Simulation summary

We ran r2SCAN+rVV10 on W incorporated on the Ge sublattice in cristobalite-like GeSe2 [I-42d] and found that its distance from the W atom to its nearest neighbour, Se (charge +2) is 2.34 Å, its displacement of the W atom from the lattice site (charge +2) is 0.02 Å, its distance from the W atom to its nearest neighbour, Se (charge +1) is 2.36 Å, its displacement of the W atom from the lattice site (charge +1) is 0.01 Å, its distance from the W atom to its nearest neighbour, Se (charge 0) is 2.35 Å and its displacement of the W atom from the lattice site (charge 0) is 0.01 Å.